First-principles data

crystal  symmetry  case  functional  remark  result  measured
YMoC2  Pnma  (010) surface, slab: large  RPBE  -  RPBE adsorption energy of CO -2.687 eV  -
hexagonal gadolinium scandate (GdScO3)  No. 185  -  r²SCAN  -  density 6.04 g/cm^3; E_hull (compound itself excluded from the hull) 29 meV atom⁻¹; cohesive energy E_c 7.09 eV per atom  GdScO3 (perovskite, Pnma): density 6.638 g/cm³ (from unit-cell volume)
trigonal InSn2Te3  No. 164  -  r²SCAN  -  bulk modulus K 44 GPa  -
double perovskite Sr2MnMoO6  No. 14  (010) facet  r²SCAN  with the H2O split  E_ads(H2O) on a metal or metalloid ion -1.72 eV; ΔΔE_ads(H2O − NH3) at a metal/metalloid ion site -0.90 eV  -
hexagonal TiMoN2  No. 194  V_N[0] center  r²SCAN  -  total magnetic moment change ΔM upon vacancy formation 0.00 Bohr magnetons  -
hexagonal antiperovskite Ba3SbN  -  -  the study of doping limits (r2SCAN, against HSE06's band edges)  -  VBM-referenced Fermi energy at the hole-doping limit 0.28 eV; n-type Fermi-level pinning position below the conduction band edge -0.30 eV  -
orthorhombic InGaN2  No. 26  -  HSE  -  mean atomic volume 13 Å³/atom  -
tetragonal SrTi2Bi2O  No. 123  -  GGA-PBEsol  -  mean atomic volume 22 Å³/atom  -
Tl9SbTe6  I4  -  r2SCAN+rVV10  -  mean atomic volume 32 Å³/atom  -
trigonal WAlSi  No. 153  -  LDA  -  bulk modulus K 211 GPa  -
monoclinic CdAsS3  No. 12  -  r2SCAN+rVV10  -  bulk modulus K 31 GPa  -
Ta13W3  Pm-3m  -  r²SCAN  -  bulk modulus K 222 GPa  -
tetragonal BaZnAsF  No. 129  (102) facet  r²SCAN  -  ionization potential 3.4 eV  -
orthorhombic MnCrTeO6  No. 18  scheme: MBD-FI, parts: layers  HSE06 without dispersion (on r2SCAN+U+rVV10's structures)  -  HSE06 interlayer binding energy without van der Waals correction -1.0 meV Å⁻²  -
triclinic Y8Al7SbO24  No. 2  NSP calculation  r2SCAN0  -  calculated VBM–CBM gap 4.7 eV  -
orthorhombic Ca3Ag3Ga8  No. 71  (013) facet  r²SCAN  -  surface energy per unit area 1.0 J/m^2  -